Formula  Symmetry  Case  Functional  Result
ZrCu2  I4/mmm  wavelength: 633, thickness: 10  PBE, from the optical spectrum  plasma energy of the free electrons 2.77 eV
Ca2ZnSi3N6  P1  wavelength: 1064  at 1064 nm, PBE carried to HSE06's gap by Miller's rule  largest phase-matched effective d at 1064 nm 0.00 pm/V; phase-matched d²/n³ at 1064 nm 0.00 pm²/V²; powder's d at 1064 nm 2.07 pm/V; largest d for like polarisations at 1064 nm 3.84 pm/V